Calculated properties

[HSE06] an O vacancy with 2 N in place of 2 O beside it near the interface of amorphous HfO2 on amorphous SiO2, 0.3 Å into the amorphous HfO2 from interface 1 (remark: one site in one model; involves a charge at which two N have bonded as N2 or its anion; its depth differs with its charge): net spin magnetic moment in charge state +2 = 0.00 μ_B
[HSE06] interstitial H near the Si(001)/HfSiO4 interface, interface 2 (lower (001) face of Si, against HfSiO4), 7.9 Å into the Si, coordinated by 2 Si in charge state +1 and by 1 Si in charge state -1 (remark: one site in one model): net spin magnetic moment in charge state +1 = 0.00 μ_B, shortest bond length of the H atom, to Si, charge state +1 = 1.588 angstrom, q_IAO(H), charge state +1 = -0.14 e
[HSE06] regular As–As bond with a single additional Cl atom, near the Al2O3/As-terminated In0.5Ga0.5As(001) interface, 1.2 Å deep in In0.5Ga0.5As, interface 1, top As-terminated In0.5Ga0.5As(001)/Al2O3 interface (remark: one site in one model): net spin magnetic moment in charge state +1 = 0.00 μ_B, shortest bond length of the Cl atom, to As, charge state +1 = 2.252 angstrom, q_IAO(Cl), charge state +1 = -0.19 e
[HSE06] O on C's site with added H near the interface of nitrided SiO2 on the polar faces of 4H-SiC, nitrided SiO2/4H-SiC interface 1 (Si face, (0001)), 6.8 Å into the 4H-SiC (remark: one site in one model; the passivant doesn't stay bonded at the defect): net spin magnetic moment in charge state 0 = 1 μ_B, maximum Hirshfeld spin moment on a single atom (Si), charge state 0 = 0.29 μ_B
[HSE06] SiO2 on Si(110), Si dangling bond (backed by three Si, a centre of the Pb family) with N in place of the Si near the interface, 0.8 Å into the Si from interface 2 (remark: one site in one model): net spin magnetic moment in charge state 0 = 0.00 μ_B, shortest bond length of the N atom, to Si, charge state 0 = 1.813 angstrom, q_IAO(N), charge state 0 = -1.01 e
[HSE06] a Ga vacancy near the interface of SiO2 on the polar faces of Al0.25Ga0.75N, 1.2 Å into the Al0.25Ga0.75N from interface 2, the N face, (000-1), of Al0.25Ga0.75N against SiO2, at a site bonded to 4 N (remark: one site in one model; the defect moves or rebonds away from this site): net spin magnetic moment in charge state +4 = 1 μ_B, minimum nitrogen–nitrogen separation across the vacancy in the +4 charge state = 1.10 angstrom, maximum Hirshfeld spin moment on a single atom (N), charge state +4 = 0.71 μ_B
[HSE06] V_O–F complex near the a-La2O3/a-SiO2 interface, 1.8 Å deep in a-La2O3, measured from interface 1 (remark: one site in one model): net spin magnetic moment in charge state +3 = 0.00 μ_B, shortest bond length of the F atom, to La, charge state +3 = 2.411 angstrom, q_IAO(F), charge state +3 = -0.51 e